1. TaNi₄Ga (C2/m, no. 12): r2SCAN λ_dip (reflectance) 600 nm, R at the reflectance dip 46 %
2. Tl2VCl3F (Immm): r²SCAN+U+rVV10 magnetic moment per atom 0.0 Bohr magnetons per atom
3. ScNbSnC (P6̄m2, no. 187): r2SCAN scandium electric field gradient (Vzz) 1.45 ×10²¹ V/m², EFG asymmetry parameter η at the Sc site 0.00, unsigned quadrupole coupling constant (QCC) of Sc 7.73 MHz, max. NQR freq. (Sc) 1.66 MHz, niobium electric field gradient (Vzz) 2.57 ×10²¹ V/m², EFG asymmetry parameter η at the Nb site 0.00
4. Cu2GeSe3 (P31m): r2SCAN calculated bandgap 0.0 eV; vs measured: Cu2GeSe3 (diamond type): band gap = 0.8 eV
5. Fe₅Si (Cmmm, no. 65): r2SCAN reflectance at 450 nm 49 %, reflectance at 550 nm 56 %, reflectance at 633 nm 59 %, reflectance at 650 nm 60 %
6. Li₅V(PO₄)₂F₂ (P2₁/c, no. 14): r²SCAN+U band-gap shift per unit pressure -0.4 meV/GPa, calculated change in band gap per unit volumetric strain 0.04 eV, calculated rate of change of the minimum vertical gap with the natural logarithm of volume 0.03 eV, d(log moment)/d(log volume) 0.05, inverse volume compressibility 83.9 GPa
7. NaCuInBr6 (C2): r²SCAN+rVV10 minimum Cu–Br interatomic distance 2.43 Å, minimum In–Br interatomic distance 2.64 Å, minimum Na–Br interatomic distance 2.92 Å
8. HfNiSi (F-43m): r²SCAN + SOC spin splitting ΔEVB 0.00 meV, spin-orbit-induced spin splitting in the conduction band 0.00 meV, conduction-band spin-splitting coefficient α 0.15 eV Å
9. SrCo₂GeAs (I4mm, no. 107): r2SCAN strontium electric field gradient (Vzz) -3.00 ×10²¹ V/m², EFG asymmetry parameter η at the Sr site 0.20, unsigned quadrupole coupling constant (QCC) of Sr 22.1 MHz, max. NQR freq. (Sr) 3.68 MHz, cobalt electric field gradient (Vzz) -2.87 ×10²¹ V/m², EFG asymmetry parameter η at the Co site 0.43
10. Zn2Mn(AsO4)2 (P-1): HSE06 calculated minimum direct band gap 3.07 eV
11. Cs₄KNaSb₂ (P6̄m2, no. 187): HSE06 calculated minimum direct band gap 0.96 eV, calculated electronic band gap Eg with SOC included 0.75 eV, calculated smallest direct gap including spin–orbit coupling (SOC) 0.79 eV
12. Cs₂NaVO₄ (P2₁/m, no. 11): r2SCAN energy offset between the first and second valence bands 0.00 eV